First-principles data

Within a hydrogen-like model (on r²SCAN's band mass), In on Cd's site in BeCdSi2P4 (I-4) (remark: a hydrogen-like estimate) is found to have a defect's donor level by HSE06, below the conduction-band bottom of 0.04 eV and a defect's deepest level by HSE06, from the nearer band edge of 0.04 eV.